First-principles data

TaSiC2 (P-4m2); PET-OMAD-S (machine-learned potential); enthalpy of formation 0.1 eV atom⁻¹
ordered Hf0.75Ti0.25C (Pm-3m); r2SCAN (remark: doubtful: it includes the strain energy of another functional's geometry); enthalpy of formation -1.1 eV atom⁻¹
Mg3P2 (P-3m1); PET-OMat-S (machine-learned potential); enthalpy of formation -0.6 eV atom⁻¹; vs experiment: Mg3P2 (cubic, Ia-3): formation enthalpy = -466 kJ/mol, or -0.966 eV/atom
LuCdGe (P63mc); r2SCAN (remark: doubtful: it includes the strain energy of another functional's geometry); enthalpy of formation -0.4 eV atom⁻¹
ZrTaNb2N4 (P-6m2); PBEsol; enthalpy of formation -1.4 eV atom⁻¹
Y3Mg2Tl (P-3m1); WC; enthalpy of formation -0.2 eV atom⁻¹
HgZnSeTe (R3m); LDA; enthalpy of formation -0.3 eV atom⁻¹
MoP2 (P6/mmm); PBE; enthalpy of formation 0.4 eV atom⁻¹
MgBe2P2 (P-3m1); optB88-vdW; enthalpy of formation -0.6 eV atom⁻¹
ordered Sc0.5In0.5N (P4/mmm); PBE; enthalpy of formation -0.7 eV atom⁻¹
Ti3NbN4 (Pm-3m); PBEsol; enthalpy of formation -1.7 eV atom⁻¹
Heusler TiCu2In (Fm-3m); PBEsol; enthalpy of formation -0.2 eV atom⁻¹